Calculated properties

Q: What does rev-vdW-DF2 give for the reaction HI* → H* + I* on Ru(0001) precovered with 1.3 cod per nm² (1.59 nm² cell, cod: 1,5-cyclooctadiene) (remark: the saddle is mainly another motion than the bond's breaking)?
A: The d(I–H) at the transition state for the bond being cleaved is 1.69 Å, the magnitude of the imaginary vibrational wavenumber at the saddle point, slab kept rigid is 150 1/cm, the net Bader charge of the adsorbate at the transition state is 0.05 e and the ZPVE correction to the forward barrier height is -0.01 eV.